Simulation summary

compound, space group, functional, remark, result
As4 In7 P2 Sb1, "R3m, No. 160", PET-OMAD-S (machine-learned potential), -, Hill shear modulus 24.50 GPa; Hill Young's modulus E_H 63.80 GPa; elastic constant C11 90.84 GPa; elastic constant C12 37.78 GPa; elastic constant C13 31.75 GPa; elastic constant C33 100.1 GPa
MgCu4Te2Se3, P1, PET-OMat-S (machine-learned potential), -, Hill shear modulus 6.03 GPa; Hill Young's modulus E_H 17.45 GPa; ν_H 0.448; longitudinal wave velocity of the polycrystalline aggregate 3.454 km s⁻¹; S-wave velocity of the polycrystalline material 1.059 km s⁻¹; Debye temperature from elastic wave velocities 124.8 K
As4 Ga5 N1, "I-4m2, No. 119", PET-MAD-S 1.6 (machine-learned potential), -, Hill shear modulus 49.53 GPa; Hill Young's modulus E_H 122.8 GPa; elastic constant C11 151.4 GPa; elastic constant C12 32.35 GPa; elastic constant C13 54.23 GPa; elastic constant C33 122.8 GPa
Cd3Pt4Zn, I4/mmm, PET-OMAD-S (machine-learned potential), -, Hill shear modulus 52.52 GPa; Hill Young's modulus E_H 142.4 GPa; elastic constant C11 214.2 GPa; elastic constant C12 130.4 GPa; elastic constant C13 145.3 GPa; elastic constant C33 213.5 GPa
Pt2S2ClF3, P1, rVV10, -, Hill shear modulus 10.22 GPa; Hill Young's modulus E_H 26.78 GPa; ν_H 0.310
K2 Mg1 S4 Si1, "I-42m, No. 121", MACE-MPA-0 (machine-learned potential), -, Hill shear modulus 13.22 GPa; Hill Young's modulus E_H 33.93 GPa; elastic constant C11 43.65 GPa; elastic constant C12 13.75 GPa; elastic constant C13 9.18 GPa; elastic constant C33 92.91 GPa
ordered Sc0.25In0.25Al0.5N, "C2/m, No. 12", PET-OMat-S (machine-learned potential), -, Hill shear modulus 132.1 GPa; Hill Young's modulus E_H 324.6 GPa; ν_H 0.228; longitudinal wave velocity of the polycrystalline aggregate 8.314 km s⁻¹; S-wave velocity of the polycrystalline material 4.933 km s⁻¹; Debye temperature from elastic wave velocities 747.2 K
ordered KGaSTe0.5Se0.5, "Pm, No. 6", PBEsol, -, Hill shear modulus 5.10 GPa; Hill Young's modulus E_H 12.50 GPa; ν_H 0.226; longitudinal wave velocity of the polycrystalline aggregate 2.108 km s⁻¹; S-wave velocity of the polycrystalline material 1.255 km s⁻¹
Rh1 Si2 V5, "P-4m2, No. 115", MACE-MPA-0 (machine-learned potential), -, Hill shear modulus 90.52 GPa; Hill Young's modulus E_H 235.1 GPa; elastic constant C11 322.1 GPa; elastic constant C12 142.5 GPa; elastic constant C13 123.8 GPa; elastic constant C33 328.9 GPa
gallium orthotantalate, "F-43m, No. 216", WC, -, Hill shear modulus 17.00 GPa; Hill Young's modulus E_H 48.02 GPa; elastic constant C11 105.3 GPa; elastic constant C12 84.02 GPa; elastic constant C44 23.24 GPa
Ag3 Ba2 Li1 Y2, "I4mm, No. 107", SevenNet-l3i5 (machine-learned potential), -, Hill shear modulus 11.78 GPa; Hill Young's modulus E_H 31.29 GPa; frequency of the highest optical mode at Γ in the computed cell 286.9 1/cm; mixing energy relative to BaYAg2 and BaYLi2 in the P4/mmm structure -27.50 meV/atom; ν_H 0.329; longitudinal wave velocity of the polycrystalline aggregate 2.937 km s⁻¹
Bi1 Cl6 In1 Rb2, "R3, No. 146", SevenNet-l3i5 (machine-learned potential), -, Hill shear modulus 2.07 GPa; Hill Young's modulus E_H 5.94 GPa; elastic constant C11 19.87 GPa; elastic constant C12 17.75 GPa; elastic constant C13 12.53 GPa; elastic constant C33 14.53 GPa
Bi3 In4 Sb1, "P-43m, No. 215", PBEsol, -, Hill shear modulus 15.26 GPa; Hill Young's modulus E_H 40.27 GPa; frequency of the highest optical mode at Γ in the computed cell 158.3 1/cm; mixing energy relative to InSb and InBi in the F-43m structure 3.440 meV/atom; ν_H 0.320; longitudinal wave velocity of the polycrystalline aggregate 2.918 km s⁻¹
Ga2 Hg1 La1 Pd1, "I-4m2, No. 119", SevenNet-l3i5 (machine-learned potential), -, Hill shear modulus 13.28 GPa; Hill Young's modulus E_H 37.80 GPa; elastic constant C11 97.71 GPa; elastic constant C12 68.02 GPa; elastic constant C13 73.83 GPa; elastic constant C33 117.5 GPa
ordered Cd0.25Hg0.75S0.75Te0.25, "R3m, No. 160", Stillinger-Weber (force field), -, Hill shear modulus 23.70 GPa; Hill Young's modulus E_H 62.73 GPa; elastic constant C11 93.01 GPa; elastic constant C12 42.67 GPa; elastic constant C13 40.79 GPa; elastic constant C33 98.76 GPa
ordered Mg0.25Hg0.75O, "I4/mmm, No. 139", MACE-MPA-0 (machine-learned potential), -, Hill shear modulus 23.70 GPa; Hill Young's modulus E_H 66.02 GPa; elastic constant C11 154.5 GPa; elastic constant C12 136.6 GPa; elastic constant C13 89.04 GPa; elastic constant C33 90.73 GPa
B2 N1 P1, "P3m1, No. 156", WC, -, Hill shear modulus 190.9 GPa; Hill Young's modulus E_H 443.6 GPa; elastic constant C11 460.2 GPa; elastic constant C12 87.16 GPa; elastic constant C13 58.10 GPa
C4 Ti4 W1, "I4/m, No. 87", PET-OMat-S (machine-learned potential), -, Hill shear modulus 149.5 GPa; Hill Young's modulus E_H 367.7 GPa; elastic constant C11 450.6 GPa; elastic constant C12 112.8 GPa; elastic constant C13 121.0 GPa; elastic constant C33 427.4 GPa
TaNbTi2C3, R3m, PET-MAD-S 1.6 (machine-learned potential), doubtful: the cell is unstable against strain in DFT, Hill shear modulus 50.00 GPa; Hill Young's modulus E_H 138.1 GPa; elastic constant C11 373.9 GPa; elastic constant C12 113.7 GPa; elastic constant C13 100.6 GPa; elastic constant C33 370.7 GPa
ordered Rb0.5Cs0.5O3, "Cmmm, No. 65", MACE-MPA-0 (machine-learned potential), doubtful: it relaxed to a cell whose proportions differ from the given one's by over 8%, Hill shear modulus 5.19 GPa; Hill Young's modulus E_H 13.93 GPa; ν_H 0.342; longitudinal wave velocity of the polycrystalline aggregate 2.645 km s⁻¹; S-wave velocity of the polycrystalline material 1.298 km s⁻¹; Debye temperature from elastic wave velocities 156.8 K
ordered TlInBr2.5Cl0.5, "P1, No. 1", r²SCAN, -, Hill shear modulus 3.66 GPa; Hill Young's modulus E_H 10.14 GPa; frequency of the highest optical mode at Γ in the computed cell 206.5 1/cm; ν_H 0.386; longitudinal wave velocity of the polycrystalline aggregate 1.986 km s⁻¹; S-wave velocity of the polycrystalline material 0.857 km s⁻¹
Bi1 Na1 S1 Se1, "R3m, No. 160", PET-OMAD-S (machine-learned potential), -, Hill shear modulus 23.86 GPa; Hill Young's modulus E_H 58.89 GPa; elastic constant C11 74.16 GPa; elastic constant C12 22.19 GPa; elastic constant C13 21.82 GPa; elastic constant C33 55.51 GPa
Au1 Br2 I2 Tl1, "C2/c, No. 15", rVV10, -, Hill shear modulus 5.73 GPa; Hill Young's modulus E_H 15.53 GPa; frequency of the highest optical mode at Γ in the computed cell 197.3 1/cm; mixing energy relative to AuTlBr4 and AuTlI4 in the C2/m structure -3.189 meV/atom; ν_H 0.355
ordered Rb3Au2Br0.5Cl0.5, "I4/mmm, No. 139", MACE-MPA-0 (machine-learned potential), -, Hill shear modulus 6.84 GPa; Hill Young's modulus E_H 17.28 GPa; elastic constant C11 22.82 GPa; elastic constant C12 7.42 GPa; elastic constant C13 5.88 GPa; elastic constant C33 25.42 GPa